silicon (Si), Si_i–As_Si, total spin moment of 1 μB in the 0 charge state and 0 μB in the -1 charge state
functional: HISS
remark: it has rearranged away from the named sites; such values missed their lab check
lattice relaxation energy in charge state 0, starting from the relaxed structure of charge state -1: 0.16 eV
Huang-Rhys parameter for charge state 0, from the relaxed geometry of charge state -1: 15
energy of the effective phonon mode at charge 0, 1D configuration coordinate for the 0/-1 transition: 11 meV
lattice relaxation energy in charge state -1, starting from the relaxed structure of charge state 0: 0.12 eV
Huang-Rhys parameter for charge state -1, from the relaxed geometry of charge state 0: 12
energy of the effective phonon mode at charge -1, 1D configuration coordinate for the 0/-1 transition: 10 meV

low quartz (silica), H_i–F_O, spin magnetic moments of 0 and 1 μB in charge states +2 and +1, respectively, metastable in charge state +1
functional: DD-r2SCAN
remark: one charge is never the lowest (negative U); the pair isn't bound at some charges; such values missed their lab check
lattice relaxation energy in charge state +2, starting from the relaxed structure of charge state +1: 3.15 eV